B24 Ca3 La1 in Cmmm, #65 / r²SCAN / ε2^inter(0.5 eV): 9.3 / ε2^inter(0.75 eV): 1.8 / ε2^inter(1 eV): 0.54 / ε2^inter(1.25 eV): 0.24 / ε2^inter(1.5 eV): 0.17 / ε2^inter(2 eV): 0.46
Ba2 Ge4 Pd3 Zn1 in P4̄m2, #115 / r²SCAN / barium electric field gradient (Vzz): 3.20 ×10²¹ V/m² / (Vxx − Vyy)/Vzz at the Ba site: 0.66 / abs(CQ) for Ba: 18.3 MHz / frequency of the uppermost Ba NQR line: 9.76 MHz / zinc electric field gradient (Vzz): -0.23 ×10²¹ V/m² / (Vxx − Vyy)/Vzz at the Zn site: 0.00
Hg4 Na6 Rb1 in P6̄m2, #187 / r²SCAN / distance between the nearest sodium and mercury atoms: 3.05 angstrom / distance between nearest mercury atoms: 3.17 angstrom / distance between the nearest rubidium and sodium atoms: 3.99 angstrom
Ba2 In1 Mo1 O6 in R3̄m, #166 / r²SCAN+U / m* of holes parallel to the (001) plane: 3.8 m_0 / hole effective mass along [001]: 36 m_0
C2 N1 O2 Sc6 in C2/m, #12 / r²SCAN / volume-normalized absorption cross section of a small nanosphere in water (400–700 nm): 15 μm²/μm³ / volume-normalized absorption cross section of a small nanosphere in water (700–1350 nm): 10 μm²/μm³
La1 Sn1 Y2 in P4/mmm, #123 / r²SCAN / formation energy per atom: -0.46 eV atom⁻¹
Mn1 Na2 O8 S2 in C2/c, #15 / r²SCAN+U / abs(CQ) for Mn: 31.5 MHz / frequency of the uppermost Mn NQR line: 9.46 MHz / sulfur electric field gradient (Vzz): -0.51 ×10²¹ V/m² / (Vxx − Vyy)/Vzz at the S site: 0.29 / abs(CQ) for S: 0.848 MHz / frequency of the uppermost S NQR line: 0.430 MHz
Ag2 Mg1 Sc3 in P4/mmm, #123 / r²SCAN / volume-normalized absorption cross section of a small nanosphere in water (400–700 nm): 28 μm²/μm³ / volume-normalized absorption cross section of a small nanosphere in water (700–1350 nm): 8.7 μm²/μm³
Sc2IrGa3 in P63/mmc / r²SCAN / distance between nearest gallium atoms: 2.58 angstrom / distance between the nearest iridium and gallium atoms: 2.60 angstrom / distance between the nearest scandium and gallium atoms: 2.95 angstrom
Cu1 Mg1 O8 Pu2 in Cmmm, #65 / r²SCAN / VB effective density of states at 300 K: 1.7e+20 per cm³ / separation of the two highest valence bands in the VBM spin channel: 0.04 eV / energy distance to the opposite-spin VBM: 0.55 eV
La1 Ni2 Si1 in R3̄m, #166 / r²SCAN / ε2^inter(3 eV): 10 / ε2^inter(5 eV): 6.5
Ac1 As4 Pa1 Sr2 in P2/m, #10 / r²SCAN+rVV10 / computed smallest direct gap including spin–orbit coupling (SOC): 0.57 eV
Na3Dy2YTe6 in C2/m / r²SCAN+rVV10 / density of states effective mass for electrons: 1.3 m_0 / effective conduction band density of states (300 K): 3.5e+19 per cm³ / energy difference between the first and second conduction bands: 0.33 eV / hole effective mass: 0.52 m_0 / m*_DOS,h: 1.0 m_0 / VB effective density of states at 300 K: 2.7e+19 per cm³
Al2 Cu1 I1 Se3 in Cm, #8 / r²SCAN+rVV10 / formation energy per atom: -0.78 eV atom⁻¹
As1 Ba2 Li2 Sb1 in P6̄m2, #187 / r²SCAN+rVV10 / energy above hull (E_hull): 14 meV atom⁻¹ / cohesive energy: 3.41 eV atom⁻¹ / theoretical density: 4.59 g cm⁻³ / E_form (SOC): -1.157 eV atom⁻¹
B4 Gd1 Os1 in Pbam, #55 / r²SCAN / 5d orbital population per Gd atom (occupied states): 2.1 / occupied Gd 5d band center relative to the Fermi level: -4.52 eV / 4f orbital population per Gd atom (occupied states): 7.1 / occupied Gd 4f band center relative to the Fermi level: -4.61 eV / 5d orbital population per Os atom (occupied states): 6.7 / occupied Os 5d band center relative to the Fermi level: -3.66 eV
B1 Ba1 N1 Rh1 in P4/nmm, #129 / r²SCAN / 2p orbital population per N atom (occupied states): 4.3 / occupied N 2p band center relative to the Fermi level: -2.57 eV
As2 Ru1 Ti6 in P6̄2m, #189 / r²SCAN / 3d-projected local density of states at the Fermi level per eV per titanium atom: 1.09 / 4d-projected local density of states at the Fermi level per eV per ruthenium atom: 0.52 / 4s-projected local density of states at the Fermi level per eV per arsenic atom: 0.007 / 4p-projected local density of states at the Fermi level per eV per arsenic atom: 0.056
C₁₂H₃₀I₄N₂ in C2/m, #12 / r²SCAN+rVV10 / 2p orbital population per C atom (occupied states): 3.1 / band center ε_2p − E_VBM of occupied C states: -5.48 eV / 1s orbital population per H atom (occupied states): 0.7 / band center ε_1s − E_VBM of occupied H states: -5.66 eV / 2p orbital population per N atom (occupied states): 2.4 / band center ε_2p − E_VBM of occupied N states: -6.67 eV
Ag5GaAl6 in C2/m / r²SCAN / ε2^inter(0.5 eV): 150 / ε2^inter(0.75 eV): 85 / ε2^inter(1 eV): 51 / ε2^inter(1.25 eV): 37 / ε2^inter(1.5 eV): 29 / ε2^inter(2 eV): 19
Ba1 In4 Pt3 in P4/mmm, #123 / r²SCAN / distance between nearest platinum atoms: 2.72 angstrom / distance between the nearest platinum and indium atoms: 2.76 angstrom / distance between the nearest barium and platinum atoms: 3.50 angstrom
Ca1 Hf2 Pd3 in P4/mmm, #123 / r²SCAN / real relative permittivity (n² − k²) at 633 nm: -3.1 / ε2 at 633 nm: 11
Cl4 Cs1 O1 V1 in C2, #5 / r²SCAN+rVV10 / electron effective mass at 2° from the c axis: 2.4 m_0 / electron effective mass me* along the b direction: 13 m_0
Ge2 Ni9 Ta1 in P4/mmm, #123 / r²SCAN / distance between the nearest nickel and germanium atoms: 2.48 angstrom / distance between nearest nickel atoms: 2.50 angstrom / distance between the nearest tantalum and nickel atoms: 2.53 angstrom